formula, method, remark, result
P42/mnm GeO2(100) on P4mm BaTiO3(100), r²SCAN+rVV10, -, interface separation energy 1.07 J/m²; minimum distance across the interface d_min 1.81 angstrom; dipole-induced potential shift at the interface 1.27 eV
Bi2MoO6(120) [Pca21] with a Mg2PN3(100) [Cmc21] overlayer, r²SCAN+rVV10, -, interface separation energy 1.19 J/m²; minimum distance across the interface d_min 1.90 angstrom; dipole-induced potential shift at the interface -1.62 eV
Cd(0001) coating on Sc2O3(110), r²SCAN+rVV10, this method failed a lab check: a work of adhesion's change between two substrates, work of interfacial separation per unit area 0.71 J/m²; work of adhesion (limited to the metal's work of cohesion) 0.71 J/m²; Young's contact angle 57 degrees
LaCuOS(102) [P4/nmm] with a Si3N4(10-10) [P31c] overlayer, r²SCAN+rVV10, -, interface separation energy 1.63 J/m²; minimum distance across the interface d_min 1.59 angstrom; dipole-induced potential shift at the interface 0.53 eV
CuAlS2(110) [I-42d] with a Cu2SnTe3(010) [Imm2] overlayer, r²SCAN+rVV10, this method failed a lab check: work of separation, interface separation energy 0.35 J/m²
Ho2O2Se(0001) [P-3m1] with a WS2(0001) [P63/mmc] overlayer, r²SCAN+rVV10, -, interface separation energy 0.36 J/m²; minimum distance across the interface d_min 3.10 angstrom; dipole-induced potential shift at the interface 0.01 eV
Bi2Te2S(0001) [R-3m] with a Cu2GeTe3(101) [Imm2] overlayer, r²SCAN+rVV10, this method failed a lab check: work of separation, interface separation energy 0.31 J/m²
CaMgC2O6(21-34) [R-3] with a TiB2(10-11) [P6/mmm] overlayer, r²SCAN+rVV10, this method failed a lab check: work of separation, interface separation energy 0.85 J/m²
PbS(100) [Fm-3m] with a CaSnF6(11-20) [R-3] overlayer, r²SCAN+rVV10, -, interface separation energy 0.29 J/m²; minimum distance across the interface d_min 2.72 angstrom; dipole-induced potential shift at the interface -0.50 eV
P6/mmm YSi2(10-10) on P-6m2 MoP(10-10), r²SCAN+rVV10, -, interface separation energy 1.65 J/m²; minimum distance across the interface d_min 2.17 angstrom; ΔΦ (YSi2 relative to MoP) -0.82 eV
Si(100) [Fd-3m] with a NbO(100) [Pm-3m] overlayer, r²SCAN+rVV10, this method failed a lab check: work of separation, interface separation energy 3.16 J/m²
LaAlO3(11-20) [R-3c] with a ScNiSb(110) [F-43m] overlayer, r²SCAN+rVV10, -, interface separation energy 1.67 J/m²; minimum distance across the interface d_min 2.01 angstrom; dipole-induced potential shift at the interface 1.15 eV
Zn(0001) on VSi-ended V3Si(001) (A15 structure), r²SCAN+rVV10, -, work of interfacial separation per unit area 2.77 J/m²; work of adhesion (limited to the metal's work of cohesion) 1.15 J/m²; Young's contact angle 0 degrees; equilibrium interfacial distance d0 2.04 angstrom
P4/mmm CoPt(001) on P42/nmc Zn3P2(001), r²SCAN+rVV10, this method failed a lab check: work of separation, interface separation energy 2.60 J/m²
Cu(001) coating on Ta-terminated Ta2N(0001), r²SCAN+rVV10, -, work of interfacial separation per unit area 4.41 J/m²; work of adhesion (limited to the metal's work of cohesion) 4.04 J/m²; Young's contact angle 0 degrees; equilibrium interfacial distance d0 1.99 angstrom
BaAg5(0001) [P6/mmm] with an AuSn4(001) [Ccce] overlayer, r²SCAN+rVV10, -, interface separation energy 1.41 J/m²; minimum distance across the interface d_min 2.72 angstrom; ΔΦ (AuSn4 relative to BaAg5) 1.40 eV
Sb2Te(0001) [P-3m1] with an IrGe(011) [Pnma] overlayer, r²SCAN+rVV10, -, interface separation energy 1.02 J/m²; minimum distance across the interface d_min 2.64 angstrom; ΔΦ (IrGe relative to Sb2Te) 0.54 eV
MoSe2(0001) [P63/mmc] with a ScAl3(111) [Pm-3m] overlayer, r²SCAN+rVV10, this method failed a lab check: work of separation, interface separation energy 0.38 J/m²
CaSnO3(0001) [R-3] with a CaMg2Sb2(0001) [P-3m1] overlayer, r²SCAN+rVV10, -, interface separation energy 1.05 J/m²; minimum distance across the interface d_min 2.01 angstrom; dipole-induced potential shift at the interface 3.50 eV
R32 Ni3S2(01-12) on Cm AlGa3N4(010) [wurtzite (11-20)], r²SCAN+rVV10, this method failed a lab check: work of separation, interface separation energy 1.87 J/m²
MgB7(001) [Imma] with a Bi2GeTe4(0001) [R-3m] overlayer, r²SCAN+rVV10, -, interface separation energy 1.44 J/m²; minimum distance across the interface d_min 2.24 angstrom; dipole-induced potential shift at the interface 0.60 eV
BP(110) [F-43m] with a TiW(110) [Fd-3m] [bcc (110)] overlayer, r²SCAN+rVV10, this method failed a lab check: work of separation, interface separation energy 4.55 J/m²
Ag(001) coating on CuAlO2(01−12), r²SCAN+rVV10, this method failed a lab check: a work of adhesion's change between two substrates, work of interfacial separation per unit area 0.90 J/m²; work of adhesion (limited to the metal's work of cohesion) 0.90 J/m²; Young's contact angle 108 degrees
Bi2O2Te(112) [I4/mmm] with a NbIr(101) [P4/mmm] overlayer, r²SCAN+rVV10, this method failed a lab check: work of separation, interface separation energy 2.14 J/m²